Calculated properties

Task: estimate the PBEsol result for the (110) surface of Zr₂CN (P4/mmm, #123) (9.2 Å slab).
Answer: surface energy per unit area 1.6 J m⁻²

Q: What does SevenNet-l3i5+D3(BJ) (machine-learned potential) give for the (110) surface of RhTaO₄ (I4₁md, #109) (4.7 Å slab)?
A: The surface energy per unit area is 1.3 J m⁻².

Q: What does PBEsol give for the (101) surface of SrCo₂As₂ (I4/mmm, #139) (7.4 Å slab)?
A: The surface energy per unit area is 1.0 J m⁻².

Q: What does r2SCAN+D3(BJ)-ATM give for the (110) surface of ScAlN2 (P4/mmm) (19.3 Å film)?
A: The surface energy per unit area is 1.3 J m⁻².